Simulation summary

Q: What does r²SCAN give for a tin-for-phosphorus substitution (Sn(P)) (site 1 of 2) in ordered AlP0.4As0.4Sb0.2 in Imm2 (1 in every 6 substituted)?
A: The lattice parameter along the a axis is 4.044 Å, the length of lattice vector b is 4.054 Å, the c lattice constant is 28.88 Å, the average distance from the impurity site to the 4 nearest atoms is 2.602 Å and the volume change per atom is 2.601 %.

Task: estimate the PBEsol result for Ti2GeNiSi2 in C2.
Answer: average distance d_avg from Ni to the 10 nearest atoms 2.669 Å

Q: What does PBEsol give for a neutral missing silver atom (v(Ag)) in PtAg3 in Pm-3m (32 atoms per supercell)?
A: The average outward relaxation of the first-neighbor shell around the defect is -0.039 Å and the displacement d_max of the most displaced host atom is 0.071 Å.

Task: estimate the SevenNet-0 (machine-learned potential) result for the Ti2NbCN2(001) surface in Immm (9.1 Å thick layer).
Answer: surface energy σ 2.40 J/m2

Task: estimate the PBE result for the NbWSi4(100) surface in C2/m (8.0 Å thick layer).
Answer: workfunction 4.37 eV

Task: estimate the PBEsol result for the (11-20) surface of ScInAlN3 in P3m1 (7.8 Å film).
Answer: conduction band minimum below the vacuum level 3.76 eV

Q: What does WC give for the rutile TiO2(100) surface (7.0 Å thick layer)?
A: The conduction band minimum below the vacuum level is 5.88 eV.
In experiments on TiO2 (rutile, P42/mnm), the electron affinity is 3.9 eV (approximate).

Task: estimate the LDA result for a (001)-oriented film of Pt (thickness ≈ 10 Å, Ni substituted for the outermost Pt).
Answer: workfunction 4.99 eV

Task: estimate the r²SCAN result for ordered Hf0.6Ti0.4N in C2/m (remark: doubtful: it includes the strain energy of another functional's geometry).
Answer: formation energy from the elements -1.89 eV/atom

Task: estimate the SCAN result for the ordered Ga0.5Al0.5BN2(010) surface in Cm (7.1 Å thick layer).
Answer: conduction band minimum below the vacuum level 3.06 eV

Task: estimate the PBEsol result for a neutral N vacancy (site 8 of 8) in Al3V3N8 in Pm (28-atom cell).
Answer: average outward relaxation of the first-neighbor shell around the defect -0.003 Å and displacement d_max of the most displaced host atom 0.067 Å

Task: estimate the PBEsol result for the (11-20) surface of In3AlN4 in P3m1 (3.4 Å film).
Answer: average nearest-neighbor distance 1.952 Å, height difference between the highest and lowest nuclei in the film 1.994 Å and shortest interatomic distance 1.789 Å